We ran rev-vdW-DF2 on solid Zr(C11H19O4)2(OtBu)2 (C11H19O4 has SMILES CC(C)(C)OC(=O)C=C([O-])OC(C)(C)C) (molecular crystal, space group P-1, 4 formula units per primitive cell, an ordered model of a disordered crystal) and found that its Zr-O bond length (avg.) is 2.100 Å, its intermolecular d_min(C···H) is 2.70 Å, its closest intermolecular H···H contact is 2.15 Å and its intermolecular d_min(O···H) is 2.46 Å.
When solid Zr2(C8H13O3)2(OiPr)6 (C8H13O3 has SMILES CC([O-])=CC(=O)OC(C)(C)C) (crystalline molecular solid, P-1 symmetry, primitive-cell Z = 2) is calculated with rev-vdW-DF2, the Zr-O bond length (avg.) is 2.107 Å, the mean bridged Zr-Zr distance is 3.504 Å, the intermolecular d_min(C···H) is 2.68 Å, the intermolecular d_min(O···H) is 2.46 Å and the closest intermolecular H···H contact is 2.22 Å.
When solid Zr2(thd)2(OiPr)6 (molecular crystal, space group P-1, 1 formula unit per primitive cell, an ordered model of a disordered crystal) is calculated with rev-vdW-DF2, the Zr-O bond length (avg.) is 2.107 Å, the mean bridged Zr-Zr distance is 3.493 Å, the closest intermolecular H···H contact is 2.22 Å, the intermolecular d_min(C···H) is 2.90 Å and the closest intermolecular C···C contact is 3.55 Å.
We ran rev-vdW-DF2 on solid Zr(C16H34N2O2)2 (C16H34N2O2 has SMILES CN(CCN(C)CC([O-])C(C)(C)C)CC([O-])C(C)(C)C) (ordered model of a disordered molecular solid, P-1 symmetry, primitive-cell Z = 2) and found that its Zr-O bond length (avg.) is 2.077 Å, its Zr-N bond length (avg.) is 2.645 Å, its closest intermolecular H···H contact is 2.10 Å, its intermolecular d_min(C···H) is 2.71 Å and its closest intermolecular C···C contact is 3.45 Å.